Simulation summary

(CH3)3CN loss from MoO((CH3)3CN)* to give MoO* + (CH3)3CN* on molybdenum (321)
functional: rev-vdW-DF2
remark: this method missed its lab check
forward barrier E_a,fwd, referenced to the adsorbed reactant: 0.79 eV

a-InGaZnO (In:Ga:Zn = 5:1:6), Zn atom (bonded to 4 O at 1.95 to 2.00 Å) (the lower in coupling of 2 such), no defects, quench #1
functional: LAK on r²SCAN geometries
remark: such values missed their lab check; a learned potential made the glass
⁶⁷Zn NMR quadrupolar coupling parameter C_Q: -7.8 MHz

Si0.5Ge0.5(100)(2×1) at 1 ML Cl coverage (one Cl on each dimer atom), Si2H6 adsorbed, lateral cell area 1.22 nm², under 10 Pa of gas
functional: transition-state theory on r²SCAN+rVV10
remark: not checked against measurements; a lower, reacted state exists; one random arrangement of the alloy
log₁₀ of the equilibrium fractional surface coverage of the undissociated molecule at 250 °C, reactions excluded: -9.1

Si(100)-(2×1):Cl with one Cl per dimer atom, reaction Cl* + Si2H6 → SiH3* + SiH3Cl, lateral cell area 1.18 nm², under 10 Pa of gas
functional: transition-state theory on r²SCAN+rVV10
remark: this method missed its lab check on sticking probabilities; a higher saddle may lie on the way; a lower, reacted state exists; the saddle covers only part of the step; with estimated vibrations
log10(ν / s⁻¹) of the reaction out of the adsorbed state at 250 °C: 11.1
log k (base 10, k in s⁻¹) for the surface reaction from the adsorbed state at 250 °C: -11.6

dissociative (e,2e) ionization of gas-phase FeI2(CO)2 to CO⁺ and neutral FeI2(CO)
functional: r²SCAN-D4//ωB97X-D3(BJ)
remark: not checked against measurements; a ground state's spin is unsure
0 K thermochemical threshold energy: 14.73 eV

surface reaction SiH3Cl(a) → SiH3(a) + Cl(a) on the Si termination of TiSi(210) (unit cell axes b < c < a)
functional: RPBE//rev-vdW-DF2
forward barrier E_a,fwd, referenced to the adsorbed reactant: 0.07 eV
transition-state level on the energy profile, with the gas-phase reactant as zero: -0.45 eV

AlCl2F adsorbed on the Al/Ir termination of IrAl(110)
functional: rev-vdW-DF2
change in zero-point energy upon adsorption: 0.02 eV
sum of net atomic Bader charges over the adsorbate: -0.12 e
change in work function due to adsorption of one adsorbate per 1.02 nm²: 0.59 eV
highest adsorbate normal-mode frequency (harmonic approximation): 555 cm⁻¹

4H-SiC(0001) surface with one OH group bonded to each topmost Si, MoOCl4 adsorbed, surface cell area 0.98 nm²
functional: transition-state theory on HSE06-D3(BJ)//r²SCAN+rVV10
remark: not checked against measurements; an electron probably moves on adsorption; its electronic state is in doubt; on the hexagonally stacked one of this polytype's two terraces
activation energy for molecular desorption from the Arrhenius equation at 250 °C: 0.52 eV
log10 of the rate coefficient for molecular desorption in s⁻¹ at 150 °C: 10.4
log10 of the rate coefficient for molecular desorption in s⁻¹ at 250 °C: 11.6
log10 of the rate coefficient for molecular desorption in s⁻¹ at 350 °C: 12.4
log10 of the rate coefficient for molecular desorption in s⁻¹ at 450 °C: 13.0

YAuSi (P63/mmc), r2SCAN structure
functional: LAK
ρλ along the a axis at constant λ: 22.6 ×10⁻¹⁶ Ω m²
ρλ along the c axis at constant λ: 22.5 ×10⁻¹⁶ Ω m²
ρ_0λ from the directionally averaged conductivity in the constant-mean-free-path approximation: 22.6 ×10⁻¹⁶ Ω m²

HfO2-covered, indium-terminated InP(001), model's only In atom bonded to two P, one H and one O in the InP in a stack
functional: PBEsol on HSE06 geometries
remark: atoms' shifts narrowly missed their lab check; one small model of the interface
initial-state In 3d binding-energy shift (relative to the mean line inside the InP): -0.16 eV

formation of HCl and SiH2(OH)(SiH3) from H2O and SiH2Cl(SiH3) in aqueous solution, 1 mol dm⁻³ in pure water, undissociated forms, no explicit solvent
functional: ωB97M-V/C-PCM//B3LYP-D4
remark: checked against only a few measurements
free-energy change ΔG from reactants to products at 25 °C: 4.5 kJ mol⁻¹

β-trisilicon tetranitride (P63/m, hexagonal), P_Si center, charge -2, spin 1/2, about C1 symmetry, nucleus: Si with 4 N at 1.72 to 1.75 Å, 2.89 Å from the atom with the most spin, mean of 2 alike
functional: DD-PBE0 on HSE06 geometries
remark: this charge is never the stable one
integrated spin magnetization in the atom's Voronoi volume: 0.012 electrons